An F atom (bonded to C; one of 4 alike) of intact adsorbed hexafluoroacetylacetone (enol) on bare (0001) surface of α-Al2O3 (surface coverage 0.73 nm⁻²) was studied in r2SCAN on r2SCAN+rVV10 geometries (remark: at best metastable, as a reacted form is lower; a bond of the surface opens), where its Bader charge of F (ground state) equals -0.65 e, its Bader charge of F (with the core hole, counting its charge) equals 0.07 e, its adsorbate's gain of Bader electrons with the core hole (which overstates the charge transfer) equals 0.14 and its range of the initial-state F 1s shifts over the like atoms (highest less lowest) equals 0.10 eV.
An F atom (in ClF2; bonded to Cl; F-Cl 1.77 Å) of reacted ClF3 (split into ClF2HO (with OH from the slab, with no bond to the surface) and F (on Si)) on α-cristobalite SiO2(101) with 4.9 single silanols per nm² (coverage 0.61 per nm²) was studied in r2SCAN on r2SCAN+rVV10 geometries (remark: other products may be lower), where its Bader charge of F (ground state) equals -0.51 e, its Bader charge of F (with the core hole, counting its charge) equals 0.08 e and its adsorbate's gain of Bader electrons with the core hole (which overstates the charge transfer) equals 0.30.
Within r2SCAN on r2SCAN+rVV10 geometries, an F atom (in F3S, which has no bond to the surface; bonded to S; one of 3 alike) of reacted SF6 (split into F3S (with no bond to the surface) and 3 × F (on Ru)) on (2×2)-O_hcp/Ru(0001) at θ_O = 0.25 (surface coverage 0.99 nm⁻²) (remark: other products may be lower; a charge-transfer final state, so the main line may lie higher) is found to have a Bader charge of F (with the core hole, counting its charge) of 0.02 e and an adsorbate's gain of Bader electrons with the core hole (which overstates the charge transfer) of 0.60.
Interstitial F in m-HfO2 (charge -1, atom: F with 3 Hf at 2.14 to 2.46 Å and 6 O at 2.25 to 2.58 Å, part of the defect) was studied in r²SCAN, where its Bader charge of F (ground state) equals -0.79 e.
Within r²SCAN, a pair made of a Ca vacancy defect and interstitial H in CaF2 (#225) (charge -1, atom: F with 3 Ca at 2.25 Å, 2.6 Å from the defect) is found to have a Bader charge of F (ground state) of -0.83 e and a change in the Bader charge of F (from the perfect crystal) of 0.02 e.
Within r2SCAN on r2SCAN+rVV10 geometries, an F atom (in CF2; bonded to C; one of 2 alike) of reacted CF3 (split into CF2 (on Ni) and F (on Al)) on clean NiAl(110) (surface coverage 1.08 nm⁻²) (remark: other products may be lower) is found to have a Bader charge of F (ground state) of -0.68 e, a Bader charge of F (with the core hole, counting its charge) of 0.01 e and an adsorbate's gain of Bader electrons with the core hole (which overstates the charge transfer) of 0.79.
An F atom (in a molecule with no bond to the surface; bonded to Cl; 0.4 Å above the adsorbate-free surface's top heavy atom) of intact adsorbed ClF3 on bare, unpassivated amorphous InGaZnO4 (surface coverage 0.86 nm⁻²) was studied in r2SCAN on r2SCAN+rVV10 geometries (remark: one small patch, and a learned potential made the glass; partly dissociated, with a bond stretched by over 18%; at best metastable, as a reacted form is lower), where its Bader charge of F (ground state) equals -0.43 e.
Within r2SCAN on r2SCAN+rVV10 geometries, an F atom (bonded to W, and to Rh of the surface; one of 3 alike) of intact adsorbed WF6 on bare Rh(111) (coverage 1.01 per nm²) is found to have a Bader charge of F (ground state) of -0.65 e, a Bader charge of F (with the core hole, counting its charge) of -0.02 e, an adsorbate's gain of Bader electrons with the core hole (which overstates the charge transfer) of 0.56 and a range of the initial-state F 1s shifts over the like atoms (highest less lowest) of 0.07 eV.
Within r2SCAN on r2SCAN+rVV10 geometries, an F atom (bonded to Si of the surface; F-surface Si 1.61 Å) of reacted XeF2 (split into Xe (with no bond to the surface) and 2 × F (on Si)) on amorphous Si3N4 with areal densities of 4.3 × 10¹⁴ NH2/cm² and 4.3 × 10¹⁴ NH/cm² (surface coverage 0.86 nm⁻²) (remark: one small patch, and a learned potential made the glass; the surface is metastable, as it has a lower form; other products may be lower) is found to have a Bader charge of F (ground state) of -0.86 e, a Bader charge of F (with the core hole, counting its charge) of -0.04 e and an adsorbate's gain of Bader electrons with the core hole (which overstates the charge transfer) of 0.17.